DFT results

Q: What does DFT-r2SCAN give for AuIn3Ir2Y3 (P-62m, No. 189)?
A: The electric field gradient Vzz at Y is 5.42 ×10²¹ V/m², the asymmetry parameter η of the Y EFG tensor is 0.65, the electric field gradient Vzz at In is -7.77 ×10²¹ V/m², the asymmetry parameter η of the In EFG tensor is 0.99, the modulus of the indium nuclear quadrupole coupling e²Qq/h is 145 MHz and the highest ν_NQR(In) is 22.1 MHz.

Q: What does DFT-r2SCAN give for BaGa3Mg2 (Cmcm, No. 63)?
A: The C_abs/V of a small sphere in water (400–700 nm) is 14 μm²/μm³ and the C_abs/V of a small sphere in water (700–1350 nm) is 4.2 μm²/μm³.

Task: estimate the DFT-r2SCAN result for Mg2PdPt5 (Pbam) (remark: metallic, and in good metals electrons carry most of the heat).
Answer: bulk-to-shear modulus ratio 2.61, longitudinal wave velocity 4.34 km s⁻¹, speed of sound (transverse waves) 2.19 km s⁻¹, mean acoustic wave velocity 2.45 km s⁻¹, Debye temperature (ΘD) 295 K and minimum lattice thermal conductivity 0.79 W m⁻¹ K⁻¹

Task: estimate the DFT-r2SCAN result for EuNa2O12P4 (P4/nbm, No. 125).
Answer: total magnetic moment per atom 0.37 μB per atom